Simulation summary

La2FeAlO6 [I4/m], -1.5% biaxial strain in the (001) plane by PBEsol+DMFT (remark: not the ground state) -> calculated electronic band gap 2.61 eV
CsMgSbBr6 [P312] by HSE06 -> calculated electronic band gap 3.82 eV
tellurobismuthite (Bi2Te3), under an applied pressure of 4.5 GPa by PBEsol+D3(BJ) -> calculated electronic band gap 0.27 eV [experiment: Bi2Te3 (R-3m) at ambient pressure: band gap 0.15 eV (300 K)]
BaO (barium oxide) [P63/mmc], input structure: wurtzite (B4) by HISS+SOC -> calculated electronic band gap 4.03 eV [experiment: BaO (Fm-3m): band gap 4.2 eV (single crystal)]
MgRhNi2C (magnesium rhodium nickel carbide) [P4/mmm], same cell size and shape as MgCoNi2C by PBEsol -> calculated electronic band gap 0.00 eV
BaMgO2 (barium magnesium oxide) [P4/nmm] by DD-PBE0 -> calculated electronic band gap 5.13 eV
ZrTiV2N4 (zirconium titanium vanadium nitride) [Pmmm] by AM05 -> calculated electronic band gap 0.00 eV
ScAgSeTe [R-3m] by HSE06 -> calculated electronic band gap 1.74 eV
TlAlPAs [Cm] by BLYP -> calculated electronic band gap 0.22 eV
Ca2PbBr6 (calcium lead bromide) [C2/m], +2.4% biaxial strain parallel to (001) by RS-DDH+SOC -> calculated electronic band gap 4.58 eV
Ba3SrSbBr5 [Imm2] by revM06 -> calculated electronic band gap 3.21 eV
AgCd2InS4 (silver cadmium indium sulfide) [I-42m], (001) biaxial strain, ε_∥ = -4.5%, ε_⊥ = 0 by DD-r2SCANH -> calculated electronic band gap 2.34 eV